W(110) with 0.9 F per nm² on its terrace, etch step *WOF + *F → WOF2(g) (the W is an adatom, and takes F from the terrace), 1.13 nm² cell
functional: r2SCAN+rVV10
Bader charge of the reacting W atom at the transition state: 1.25 e
Bader charge of the reacting F atom at the transition state: -0.69 e